DFT results

[r2SCAN meta-GGA] Ti3Cu4/AlSb(110) stack: interfacial energy σ = 0.32 J/m^2
[r2SCAN meta-GGA] Al/O-terminated diamond(111) stack: interfacial energy σ = -6.98 J/m^2
[r2SCAN meta-GGA] IrO2 on GaP(001): interfacial energy σ = -1.68 J/m^2
[r2SCAN meta-GGA] RuO2 on SiGe(001): interfacial energy σ = -3.57 J/m^2